Computed values

gaseous GeMe3(NEtMe), name: (ethylmethylamino)trimethylgermane | binary-encounter-Bethe (BEB) theory on G0W0 levels//ωB97X-D3(BJ) (remark: not checked against measurements) | Maxwellian EII rate coefficient at kT_e = 2 eV 7.2e-16 m³/s | Maxwellian EII rate coefficient at kT_e = 3 eV 5.4e-15 m³/s | Maxwellian EII rate coefficient at kT_e = 5 eV 3.4e-14 m³/s | Maxwellian EII rate coefficient at kT_e = 10 eV 1.8e-13 m³/s
vacant oxygen site near the boundary between amorphous SiO2 and the (-201) face of β-phase Ga2O3, site in the amorphous SiO2 film, 0.4 Å off interface 2, bonds to 2 gallium and 1 silicon | TASK (remark: one site in one model; shallow levels aren't counted) | favoured charge state q at E_F = E_VBM of β-Ga2O3 2 e | equilibrium charge state for E_F at E_C of β-Ga2O3 0.00 e
gallium nitride (GaN), rhodium incorporated on the gallium sublattice, charge 0, spin 1, about C3v symmetry, nucleus: Ga with 4 N at 1.94 to 1.95 Å, 6.39 Å from the atom with the most spin, mean of 6 alike | PBEsol on HSE06 geometries (remark: the isotropic part lacks core polarization) | Fermi contact term for ⁶⁹Ga 4.36 MHz | anisotropic part (A∥ − a_iso)/2 of the ⁶⁹Ga hyperfine interaction 0.36 MHz
oxygen vacancy (V_O) close to the interface of ZnO(11-20) with amorphous Al2O3, 2.4 Å from the interface 2 plane, in ZnO, coordinated to 4 Zn | hybrid DFT (HSE06) (remark: one site in one model; a metastable level; not converged with the cell's size; this method missed its lab check) | E_T,vert(+1→+2) − E_V(ZnO) 0.82 eV | E_relax after vertical transition (+1 → +2) 1.34 eV | mass-weighted atomic displacement on charge capture or emission, ΔQ (+2/+1) 6.2 amu^½ Å
CHCCHCHCHCC + O → CCCHCHCHCC + OH reaction with all species adsorbed on Rh(100) | r2SCAN+rVV10//rev-vdW-DF2 (remark: not checked against measurements) | reaction energy with each species adsorbed separately 0.21 eV
amorphous In-Ga-Zn-O (In:Ga:Zn = 2:1:3), O atom (neighbours Zn at 1.88 Å (which has 4 O), Zn at 1.91 Å (4 O), Zn at 1.93 Å (4 O); 2.98 Å from the defect) at an O vacancy (charge 0; the missing O was bonded to 2 In, 1 Ga and 1 Zn; nearest metals In at 2.3 Å, In at 2.4 Å, Zn at 2.5 Å, Ga at 3.0 Å and Zn at 3.2 Å) | LAK with a full core hole on r2SCAN geometries (remark: such values missed their lab check; a learned potential made the glass) | O K-edge XANES onset shift (same atom, with defect minus without) -0.39 eV | shift of the intensity-weighted mean energy of the O K-edge absorption vs. the same atom with the defect absent -0.09 eV
unmodified aluminum (111), ordered monolayer of the carboxylic acid C12H24O3 (R-COOH → RCOO* + ½ H2, R = 11-hydroxyundecyl), coverage 3.63 molecules nm⁻², 1 per surface cell | BEEF-vdW on rev-vdW-DF2 geometries (remark: not checked against measurements; a thicker slab binds a little more weakly) | energy change per molecule on reaction of the gas with the uncoated surface (negative if energy is released) -2.48 eV
platinum dialuminide (PtAl2) [Fm-3m, No. 225], molybdenum incorporated on the platinum sublattice | DFT (r2SCAN) | partial charge on molybdenum from Bader analysis -3.34 e | atomic magnetic moment of molybdenum 0 Bohr magnetons | V_rel 4.2 Å3 | minimum Mo-Al distance 2.58 angstrom
amorphous Ga-Zn oxide (Ga:Zn = 1:1), Ga atom (neighbours O at 1.84, 1.89 and 1.90 Å; H at 1.55 Å; nearest metal Ga at 2.90 Å; 1.55 Å from the defect) at an O vacancy holding one H (charge +1; as H on metal; the missing O was bonded to 3 Ga; nearest metals Ga at 1.9 Å, Ga at 2.4 Å, Ga at 2.8 Å, Zn at 2.9 Å and Zn at 3.4 Å) | DFT (r2SCAN) (remark: such values missed their lab check; a learned potential made the glass) | ⁷¹Ga quadrupolar coupling constant C_Q -26.8 MHz | EFG asymmetry parameter η 0.58
unmodified copper (110), ordered monolayer of the carboxylic acid C7H6O2 (R-COOH → RCOO* + ½ H2, R = phenyl), coverage 3.19 molecules nm⁻², 2 per surface cell | r2SCAN+rVV10 on rev-vdW-DF2 geometries (remark: not checked against measurements; a thicker slab binds a little more weakly) | energy change per molecule on reaction of the gas with the uncoated surface (negative if energy is released) -1.80 eV
Si(100)-(2×1), with one H on each dimer atom, band of the bend of CH bonded to two C (the 5th highest in wavenumber of 7 such; 2 modes per cell) at the reacting site after the step Si-H* + CoCp2 → Si-C5H5* + CoH(C5H5), 1.2 nm² cell | DFT-PBEsol (remark: not checked against measurements; the product may have lower forms) | IR intensity per cell with the field normal to the surface 7.0 km/mol
antipolar Pbca phase of ZrO2 with Ga substituted on 6.25% of the cation sites and 1.56% of the O sites vacant for charge compensation, on a (001) polar-phase template at -2% epitaxial strain, in its own energetically favored orientation, one Zr30Ga2O63 quasirandom configuration | DFT-PBEsol (remark: not checked against measurements) | short lattice constant of the pseudocubic cell 4.940 angstrom | length of the middle pseudocubic axis 5.142 angstrom | length of the longest pseudocubic cell edge 5.236 angstrom
HCOOH(ads) → CHOH(ads) + O(ads) on Mo(321) at a Cl precoverage of 7.2 nm⁻², lateral cell area: 1.11 nm² | harmonic transition-state theory on r2SCAN+rVV10//rev-vdW-DF2 (remark: the same calculation in rev-vdW-DF2 missed its lab check on clean surfaces' barriers; the layer rearranges into a higher form than its reference, and a lower one may exist) | log10 of the rate constant of the forward reaction in s⁻¹ at 200 °C 9.1 | log10 of the rate constant of the forward reaction in s⁻¹ at 300 °C 9.8 | log10 of the rate constant of the forward reaction in s⁻¹ at 400 °C 10.3 | log10 of the reverse rate constant in s⁻¹ at 300 °C, per site at unit coverages 0.4
single layer PbGeTe2 of SnS type (upper: Ge and Te, lower: Pb and Te), uniform P reversal, clamped lattice | DFT-PBEsol (remark: not checked against measurements) | polarisation switching barrier 29.79 meV per 4-atom cell
amorphous In-Ga-Zn-O (In:Ga:Zn = 1:4:1), O atom (bonded to 1 Ga and 2 Zn; to 2 Ga and 2 Zn without the defect; 3.01 Å from the defect) at an O vacancy holding two H (charge 0; as two H on metals; the missing O was bonded to 1 In, 1 Ga and 2 Zn; nearest metals Zn at 1.9 Å, Zn at 2.0 Å, In at 2.2 Å, Ga at 2.3 Å and Ga at 3.6 Å) | DFT (r2SCAN) (remark: such values missed their lab check; a learned potential made the glass; includes a lasting rearrangement of the glass) | nuclear quadrupole coupling constant C_Q of ¹⁷O -2.29 MHz | EFG asymmetry parameter η 0.23
cobalt (Co) [Fm-3m, No. 225], C_i-O_i defect pair, supercell, N_sites = 108 | DFT (r2SCAN) | d(C–O) in the lowest-energy structure found 2.58 angstrom